DFT-PBEsol predicts that ordered Sn0.25Si0.75O2 (space group C2) (with the lattice vectors of GeSi3O8) has a mean distance to the nearest neighbour of 1.651 Å and a mean distance from the Sn site to its 4 nearest neighbours of 1.945 Å.